Computed values

At the HSE level, Sr₂AcGaO₅ (I4/mcm, no. 140) shows a theoretical band gap Eg of 4.92 eV. At the r²SCAN level, Y₂AgAu₄Ga₃ (P4̄m2, no. 115) shows a bulk resistivity times mean free path along the axis where the product is largest of 18.5 ×10⁻¹⁶ Ω m². At the r²SCAN+rVV10 level, C9H11BO4 (P-1) shows a bulk modulus K of 16 GPa. According to r²SCAN, HfCo4Ga (F-43m) has a bare plasma frequency ωpl of 3.47 eV, an RMS Fermi velocity of 1.97 ×10⁵ m/s, a ρλ of 8.62 ×10⁻¹⁶ Ω m² and a degree of spin polarization of the current of -5 %. According to r²SCAN shifted to the HSE06 gap, NdSmO₂(O₂) (Cm, no. 8) (remark: 4f levels left out) has a photon energy at which the direct absorption coefficient reaches 1 μm⁻¹ of 5.60 eV, a theoretical absorption edge offset above Eg of 0.28 eV, a photon energy at which the direct absorption coefficient reaches 10 μm⁻¹ of 5.81 eV, a coefficient of direct absorption for 589 nm light of 0.00 per μm and a η_max of an ideal 0.5 μm thick solar cell (direct transitions only) of 0.0 %. According to r²SCAN, PtGeS (P213) has a number of electrons in occupied 3p states per S atom of 4.5 and a sulfur 3p band centre (filled states only, valence band top at zero) of -3.97 eV. According to r²SCAN, La₁₂Co₆Pd (Im3̄, no. 204) has a density of 6.88 g cm⁻³. At the HSE level, NaLi₂VF₆ (R3, no. 146) shows a theoretical band gap Eg of 3.75 eV.